Q: What does r²SCAN+rVV10 give for Nb2Pt2S6TeSe (Cm)?
A: The average DOS within approximately ±0.4 eV of the Fermi level is 0.367 states/eV per atom.

Task: estimate the HSEsol result for RbAgHgSe2 (C2/m).
Answer: calculated lowest direct band-gap energy E_dir 0.756 eV

Q: What does r²SCAN+rVV10 give for HfMo2Ti2S5Se5 (Cm)?
A: The magnetic moment per atom is 0.23 μB/atom.

Q: What does DFT (PBEsol) give for a Ti-for-Al substitution (site 4 of 5) in In3Al5P8 (R3m) (1/20 substitution)?
A: The calculated max. energy gap near EF is 0.598 eV and the calculated energy gap between occupied and unoccupied states is 0.000 eV.